* monoclinic Ag$_2$B$_2$SSe$_3$ in C2, #5, C2-ordered, unlike-pair fraction 33%: PBEsol energy relative to the C2 order with 50% unlike pairs 3.038 meV/atom